Simulation summary

Compound; System; Theory; Remark; Result
SrHfO3 in its perovskite form; 0% biaxial strain in the (001) film plane, Pnma symmetry, axes of the pseudocubic cell with a ≤ b; DFT-LDA; "the same calculation in r2SCAN+rVV10 missed its lab check; r2SCAN+rVV10 missed a lab check of how strain shifts anatase's soft mode"; "soft-mode frequency along a 141 cm-1; soft-mode frequency along c 141 cm-1; soft-mode share of the ionic permittivity along a 0.12; soft-mode share of the ionic permittivity along c 0.12"
8-formula-unit perovskite SrZrO3 cell containing 1 In and 1 Nb in place of Zr atoms; stress-free P-1 structure, most stable ordering found, pseudocubic frame with a ≤ b ≤ c; DFT-LDA; the same calculation in r2SCAN+rVV10 missed its lab check; "soft-mode frequency along a 113 cm-1; soft-mode frequency along b 102 cm-1; soft-mode frequency along c 155 cm-1; soft-mode share of the ionic permittivity along a 0.15; soft-mode share of the ionic permittivity along b 0.12; soft-mode share of the ionic permittivity along c 0.12"
rutile TiO2 codoped with 1 In_Ti and 1 Ta_Ti per 16 f.u.; energetically most favorable arrangement found, stress-free monoclinic cell (Cm), referred to ideal rutile axes with a ≤ b; DFT (PBEsol); "the same calculation in r2SCAN+rVV10 missed its lab check; the rutile cell can't hold a distortion that may lower it; functionals disagree on how polar it is; the cell is polar, so this may be a frozen ferroelectric's response; undoped rutile TiO2 comes out much too soft"; "soft-mode frequency along a 41 cm-1; soft-mode frequency along b 41 cm-1; soft-mode frequency along c 92 cm-1; soft-mode share of the ionic permittivity along a 0.26; soft-mode share of the ionic permittivity along b 0.26; soft-mode share of the ionic permittivity along c 0.22"
SrTiO3-based perovskite alloy with 1 Na on the Sr sublattice and 1 Nb on the Ti sublattice per 8 formula units; one fully relaxed SQS supercell, Cm symmetry, a_pc ≤ b_pc ≤ c_pc; DFT (PBEsol); "the same calculation in r2SCAN+rVV10 missed its lab check; the cell is polar, so this may be a frozen ferroelectric's response; omits the quantum motion that keeps real SrTiO3 non-polar"; "soft-mode frequency along a 129 cm-1; soft-mode frequency along b 32 cm-1; soft-mode frequency along c 32 cm-1; soft-mode share of the ionic permittivity along a 0.17; soft-mode share of the ionic permittivity along b 0.15; soft-mode share of the ionic permittivity along c 0.15"
perovskite SrHfO3:(Bi,K) with 1 Bi and 1 K on the Sr sublattice, 8 formula units; most stable configuration found, stress-free, Pm symmetry, pseudocubic setting (a ≤ b ≤ c); DFT-LDA; "the same calculation in r2SCAN+rVV10 missed its lab check; the cell is polar, so this may be a frozen ferroelectric's response"; "soft-mode frequency along a 44 cm-1; soft-mode frequency along b 53 cm-1; soft-mode frequency along c 61 cm-1; soft-mode share of the ionic permittivity along a 0.32; soft-mode share of the ionic permittivity along b 0.26; soft-mode share of the ionic permittivity along c 0.12"
rutile TiO2 with 1 La for Ti and 1 Cl for O in 16 formula units; lowest arrangement found, stress-free, space group Cm, the ideal rutile cell's axes a ≤ b; DFT (PBEsol); "the same calculation in r2SCAN+rVV10 missed its lab check; the rutile cell can't hold a distortion that may lower it; functionals disagree on whether it's polar; the cell is polar, so this may be a frozen ferroelectric's response; its symmetry isn't settled; undoped rutile TiO2 comes out much too soft"; "soft-mode frequency along a -14 cm-1; soft-mode frequency along b -14 cm-1; soft-mode frequency along c 82 cm-1; soft-mode share of the ionic permittivity along a 0.53; soft-mode share of the ionic permittivity along b 0.53; soft-mode share of the ionic permittivity along c 0.31"
Sr4Ti3O10:Ca (Ruddlesden-Popper structure, 1 Ca in place of Sr per 2 f.u.); zero-stress equilibrium, P1 structure, high-symmetry RP parent axes a ≤ b; r²SCAN+rVV10; "this method missed its lab check; the cell is polar, so this may be a frozen ferroelectric's response"; "soft-mode frequency along a 76 cm-1; soft-mode frequency along b 87 cm-1; soft-mode frequency along c 187 cm-1; soft-mode share of the ionic permittivity along a 0.15; soft-mode share of the ionic permittivity along b 0.19; soft-mode share of the ionic permittivity along c 0.17"